Computed values

(Al₂O₃)₀.₅₆(Sc₂O₃)₀.₂₈(La₂O₃)₀.₁₆ glass; r2SCAN with HSE06's shift (remark: a learned potential made the glass); calculated E_Tauc 5.92 eV; refractive index (633 nm) 1.870
amorphous B49Si39Al12 oxynitride with 32% N; DFT (r2SCAN) (remark: a learned potential made the glass); static dielectric constant ε_0 4.85
amorphous Si62C23N10B5 at 2.486 g/cm³; DFT (r2SCAN) (remark: a learned potential made the glass); static dielectric constant ε_0 14.8
Si₀.₉₂B₀.₀₈O₀.₆₀₃N₀.₉₀₅ glass; DFT (r2SCAN) (remark: a learned potential made the glass); static dielectric constant ε_0 6.67
(La₂O₃)₀.₅₄₁(Al₂O₃)₀.₂₉₄(SiO₂)₀.₁₆₅ glass; hybrid DFT (HSE06) (remark: a learned potential made the glass); calculated band gap including tail states 5.11 eV
SiO₀.₂₅₅N₁.₁₆₃ glass; r2SCAN+rVV10 (remark: a learned potential made the glass); material density 2.994 g/cm³; Young modulus 235 GPa; average coordination number of the cations 4.02; average bond length 1.726 Å; formation energy E_f -1.34 eV/atom
(HfO₂)₀.₃₅₈(Ta₂O₅)₀.₁₇₉(TiO₂)₀.₃₁₈(La₂O₃)₀.₁₄₆ glass; r2SCAN+rVV10 (remark: a learned potential made the glass); material density 7.121 g/cm³; Young modulus 117 GPa; average coordination number of the cations 6.24; average bond length 2.142 Å; formation energy E_f -3.48 eV/atom
(SiO₂)₀.₄₂₁(CaO)₀.₄₀₉(Al₂O₃)₀.₁₇ glass; r2SCAN+rVV10 (remark: a learned potential made the glass); material density 2.816 g/cm³; Young modulus 85.1 GPa; average coordination number of the cations 4.83; average bond length 2.012 Å; formation energy E_f -3.22 eV/atom
(ZrO₂)₀.₅₂₆(SiO₂)₀.₄₂₁(Sc₂O₃)₀.₀₅₃ glass; r2SCAN+rVV10 (remark: a learned potential made the glass); material density 4.102 g/cm³; Young modulus 104 GPa; average coordination number of the cations 5.30; average bond length 1.975 Å; formation energy E_f -3.35 eV/atom
amorphous Sb35As24Se41; r2SCAN with HSE06's shift (remark: a learned potential made the glass; this method failed a lab check: Tauc gap, between like materials); calculated E_Tauc 0.854 eV
Ge₆Sb₁₇Se₇₇ glass; a learned potential; mass density ρ_m 4.622 g/cm³; atom density 32.42 atoms/nm³
(SnO₂)₀.₅₅₉(HfO₂)₀.₂₁₅(Ga₂O₃)₀.₀₇₅(WO₃)₀.₁₅₁ glass; r2SCAN+rVV10 (remark: a learned potential made the glass); material density 6.877 g/cm³; Young modulus 114 GPa; average coordination number of the cations 5.69; average bond length 2.027 Å; formation energy E_f -2.22 eV/atom
Zr₀.₅₇Hf₀.₄₃O₁.₀₂₁N₀.₆₅₃ glass; r2SCAN+rVV10 (remark: a learned potential made the glass); material density 7.486 g/cm³; Young modulus 153 GPa; average coordination number of the cations 6.04; average bond length 2.148 Å; formation energy E_f -2.87 eV/atom
(HfO₂)₀.₇₄₂(Al₂O₃)₀.₁₅₁(Sc₂O₃)₀.₁₀₇ glass; r2SCAN with HSE06's shift (remark: a learned potential made the glass); calculated E_Tauc 5.47 eV; refractive index (633 nm) 2.024
(SiO₂)₀.₇₃₈(ZrO₂)₀.₂₃₆(P₂O₅)₀.₀₂₆ glass; r2SCAN+rVV10 (remark: a learned potential made the glass); material density 2.782 g/cm³; Young modulus 64.7 GPa; average coordination number of the cations 4.29; average bond length 1.729 Å; formation energy E_f -3.06 eV/atom
(Ta₂O₅)₀.₃₀₈(Nb₂O₅)₀.₂₃₁(TiO₂)₀.₃₅₄(SiO₂)₀.₁₀₈ glass; DFT (r2SCAN) (remark: a learned potential made the glass); static dielectric constant ε_0 22.7